| crystal | system | functional | remark | stable charge state q at EF = EV (Si0.25Ge0.75) [e] | most stable defect charge when the Fermi energy is at the bottom of the Si0.25Ge0.75 conduction band [e] |
|---|---|---|---|---|---|
| interstitial H near the interface of SiO2 on relaxed Si0.25Ge0.75(001) | 0.4 Å into the Si0.25Ge0.75 from interface 1, bonded to 2 Si at charge +1, bonded to 1 Si at charge -1 | HISS | one site in one model; shallow levels aren't counted; its rebonding leaves an atom further out short of a bond | 1 | -1 |